DFT results

SrMg9Zn3 (C2/m)
functional: r2SCAN meta-GGA
reflectance (λ = 450 nm): 80 %
reflectance (λ = 550 nm): 80 %
reflectance (λ = 633 nm): 80 %
reflectance (λ = 650 nm): 80 %

Au9Ca3Si2 (Pnnm, No. 58)
functional: r2SCAN meta-GGA
avg. Bader charge (Ca): 1.48 e
avg. Bader charge (Au): -0.68 e
avg. Bader charge (Si): 0.85 e

AuBaLaS3 (Pnma, No. 62)
functional: r²SCAN+rVV10
ratio of bulk modulus to shear modulus: 2.22
v_l: 3.73 km s⁻¹
shear sound velocity: 1.98 km s⁻¹
v_m: 2.21 km s⁻¹
Debye temperature T_D: 224 K
minimum phonon thermal conductivity: 0.49 W m-1 K-1

InLa2Pt4Sb3 (P-4m2, No. 115), recoil-free γ-ray resonance absorption by antimony-121
functional: r2SCAN meta-GGA
⟨δ⟩ relative to InSb: 1.79 mm/s